DFT results

Crystal; Symmetry; Functional; Calculated Eg [eV]
scandium oxyiodide (ScOI); C2/m; DD-RSH-CAM with spin-orbit coupling; 3.87